SiOCH, modeled as methylated amorphous SiO2 with 2.8 Si-CH3 and 1.4 OH per nm², reaction O-H* + SiH(NMe2)3 → O-Si(NMe2)3* + H2 (SiH(NMe2)3 = tris(dimethylamino)silane), cell footprint 1.45 nm², gas pressure set to 10 Pa by transition-state theory on ωB97M-V//r2SCAN+rVV10 (remark: r2SCAN+rVV10 missed its lab check on sticking probabilities; one patch of a glass that a learned potential made; the slab may have a lower form; with estimated vibrations) -> log10 of the net rate per site in s⁻¹, ignoring competing reactions (150 °C) -15.3, log10 of the net rate per site in s⁻¹, ignoring competing reactions (250 °C) -13.0, log10 of the net rate per site in s⁻¹, ignoring competing reactions (350 °C) -11.4, log10 of the net rate per site in s⁻¹, ignoring competing reactions (450 °C) -10.3
amorphous Si3N4 surface with 4.3 NH2 nm⁻² and 4.3 NH nm⁻², reaction PhCOOH → C7H5O2* + H* (PhCOOH = benzoic acid), cell footprint 1.16 nm², gas pressure set to 10 Pa by transition-state theory on r2SCAN+rVV10 (remark: this method missed its lab check on sticking probabilities; its edge-sharing tetrahedra may be unusually reactive; no saddle was found; one patch of a glass that a learned potential made; the product can fall back, so it assumes a further step that takes 1 s; the slab has a lower form) -> log10 of the net rate per site in s⁻¹, ignoring competing reactions (150 °C) 1.5, log10 of the net rate per site in s⁻¹, ignoring competing reactions (250 °C) -1.6, log10 of the net rate per site in s⁻¹, ignoring competing reactions (350 °C) -3.6, log10 of the net rate per site in s⁻¹, ignoring competing reactions (450 °C) -5.1